Simulation summary

Calculations on the (11-20) surface of YZrN2 (space group R-3m) (13.2 Å thick) with PBEsol yield a density of states within about 0.2 eV of the Fermi energy of 0.295 states/eV per atom.
With r2SCAN, we obtain for the (11-20) surface of BaPdP (space group P-6m2) (8.3 Å film) a density of states within about 0.2 eV of the Fermi energy of 0.607 states/eV per atom.
Calculations on an Ag-on-Ru substitution in RuCoCu2 (space group P4/mmm) (1 out of 9) with r2SCAN yield a lattice parameter a of 2.530 Å, a length of lattice vector c of 7.634 Å, an average distance from the dopant site to its 12 nearest neighbors of 2.660 Å and a relative change in mean atomic volume of 0.595 %.
Calculations on a neutral missing Zr atom in Zr3PtCu2Al3 (space group P31m) (27-atom supercell, referenced to the pure elements) with HSE06 (remark: doubtful: it includes the strain energy of another functional's geometry) yield a ΔEf of 4.05 eV.
With rVV10, we obtain for a free-standing 2D crystal of ordered W0.4Mo0.6S0.8Se1.2 (space group Cm) (2-layer stack) a cleaving energy of 0.48 J/m2.
With HSE06, we obtain for the (010) surface of Cs2TlAs (space group Amm2) (8.4 Å thick) a calculated minimum direct energy gap of 0.358 eV.
Calculations on a Co-on-Fe substitution (8-fold site) in Ti3VFe4 (space group P4/mmm) (1 out of 16) with r2SCAN (remark: doubtful) yield a density of states within about 0.4 eV of the Fermi energy of 0.626 states/eV per atom, a spin polarisation of the electronic states near the Fermi level of 5.03 %, a net spin magnetization integrated over the cell of 8.927 μ_B and a maximum local spin moment of 2.292 μ_B.
With PBEsol, we obtain for a neutral missing Ir atom (site 1 of 2) in Sc3IrO6 (space group R-3) (40-site supercell) (remark: doubtful: two programs disagree under PBEsol) a calculated widest DOS gap near the Fermi level EF of 2.210 eV.
With SOGGA, we obtain for In3Ga2AlP4Sb2 (space group Cm) a mixing enthalpy with respect to Cm In5AlP4Sb2 and Cm Ga5AlP4Sb2 of 21.84 meV atom⁻¹.
Calculations on Ti2Rh4Ni2B (space group I4/mmm) with PET-OMat-S (machine-learned potential) yield a lowest ω_opt(Γ) (< 0 if imaginary) of 71.69 cm-1.
Calculations on the (100) surface of CaSn2Te3 (space group Immm) (11.2 Å thick) with MS1 yield a calculated minimum direct energy gap of 0.382 eV.
With r2SCAN+D3(BJ), we obtain for a neutral missing Ti atom in TiVInC (space group P-3m1) (32-atom supercell, referenced to the pure elements) a ΔEf of 5.15 eV.
Calculations on a neutral N interstitial in BaPtPd2 (space group C2/m) (36-atom cell, from the pure elements) with HSE06 (remark: doubtful: it includes the strain energy of another functional's geometry) yield a ΔEf of 1.48 eV.
With TASK, we obtain for ZrNiB4 (space group Cmmm) a calculated energy band gap of 0.00 eV.
Calculations on Ba3RuO5 (space group Immm) with SevenNet-0 (machine-learned potential) yield an enthalpy of formation of -2.15 eV per atom.
Calculations on ordered CsMgZn3As0.5P2.5 (space group Fmm2) with r2SCAN-L (remark: doubtful: it includes the strain energy of another functional's geometry) yield a mixing enthalpy with respect to Pmm2 CsMgZn3As3 and Pmm2 CsMgZn3P3 of 4.339 meV atom⁻¹.
Calculations on Mg2Ac4Ni2O11N (space group Pm) (close pair) with PET-OMat-S (machine-learned potential) yield an energy of the pair relative to the two isolated defects of -4.013 eV.
With r2SCAN, we obtain for the (001) surface of CoPt5Ni6 (space group Immm) (5.6 Å thick) a mean nearest-neighbour (NN) spacing of 2.521 Å, a height difference between the highest and lowest nuclei in the film of 3.762 Å and a minimum atomic pair distance r_min of 2.480 Å.
With r2SCAN, we obtain for a neutral missing Hg atom in NiHgF6 (space group R-3) (32-site supercell) an average nearest-neighbor outward relaxation at the defect site of 0.025 Å and a maximum host-atom displacement of 0.054 Å.
With PBEsol, we obtain for the (100) surface of NbNiSi2 (space group P4/nmm) (3.5 Å thick) a maximum local spin moment of 0.000 μ_B.
With vdW-DF2, we obtain for a neutral native N interstitial in La3AgN (space group Cmcm) (30-site supercell) a density of states within about 0.4 eV of the Fermi energy of 0.913 states/eV per atom.
Calculations on CuNiV2O7 (space group Cc) with OFR2 (remark: doubtful) yield a hole eff. mass (directional harmonic avg.) of 2.124 m0.
With WC, we obtain for neutral Au on the In site in HfAu6In (space group C2/m) (32-site supercell) a density of states within about 0.4 eV of the Fermi energy of 0.304 states/eV per atom.
Calculations on the (110) surface of SrCuGe (space group I41md) (6.1 Å thick) with r2SCAN+D3(BJ) yield a calculated energy band gap of 0.00 eV.